Computed values

| Compound | Space group | Case | Method | Remark | Result |
|---|---|---|---|---|---|
| GeS | - | freestanding sheet | SCAN | - | electron affinity χ 3.17 eV |
| orthorhombic Cs₂PbCdBr₃Cl₃ | Cmmm, #65 | - | PET-OMat-S (machine-learned potential) | doubtful: the cell and its end members may not have kept one structure | mixing energy relative to Cs₂PbCdCl₆ and Cs₂PbCdBr₆ in the P4/mmm structure 13.51 meV/atom |